With HSE06@PBE, we obtain for gamma-P3N5 (Imm2) (-3.6% uniaxial strain along [001], other dimensions held) a computed bandgap energy of 4.23 eV. Measurements on P3N5 (amorphous) find an optical gap of 5.1 eV (film, approximate value). With EAM (force field), we obtain for PtCo5Pd2 (P3m1, #156) a stiffness matrix element C44 of 57.36 GPa. Calculations on ordered InAs0.5Sb0.5 (P-4m2, #115) with PBE+D3(BJ) (remark: doubtful) yield a modulus of rigidity (Hill average) of 19.61 GPa, a Young's modulus (Voigt–Reuss–Hill average) of 51.61 GPa, a stiffness matrix element C11 of 75.26 GPa, a stiffness matrix element C12 of 27.93 GPa, a stiffness matrix element C13 of 37.28 GPa and a stiffness matrix element C33 of 65.49 GPa. With PET-MAD-S 1.6 (machine-learned potential), we obtain for Zn3Se2Te (P3m1, #156) a V/N of 24.7 Å^3/atom. Calculations on CrNbN2 (R-3m, #166) with PBEsol yield a magnetic moment per atom of 0.47 Bohr magnetons per atom. With PBEsol, we obtain for In3Al2BN6 (Cm) (remark: doubtful: it includes the strain energy of another functional's geometry) an enthalpy of formation of -0.43 eV/atom. Calculations on GaAl3As3Sb (Imm2, #44) with PET-OMat-S (machine-learned potential) yield a longitudinal acoustic velocity (polycrystalline average) of 5.099 km/s, a vt (polycrystal) of 2.957 km/s and a ΘD (elastic) of 333.2 K. Calculations on TiMoTe4 (P-6m2, #187) with PW91 (remark: doubtful: it includes the strain energy of another functional's geometry) yield an enthalpy of formation of -0.43 eV/atom. Calculations on YW6P4Cl4 (P-1, #2) (uniaxial [010] strain of -1.6%) with PET-MAD-S 1.6 (machine-learned potential) yield a V/N of 18.9 Å^3/atom. With AM05, we obtain for V4Hf2C5 (R-3m, #166) a computed bandgap energy of 0.00 eV. Calculations on ZrS3 (P21/m) (-2% biaxial strain in the (001) plane) with r²SCAN+D3(BJ) yield a d_max from S to its first coordination shell of 2.682 Å and an εzz (z normal to the (001) plane) of 1.155 %. Calculations on ordered In1.5Ga0.5O3 (R32, #155) with PET-OMat-S (machine-learned potential) yield a V/N of 12.4 Å^3/atom.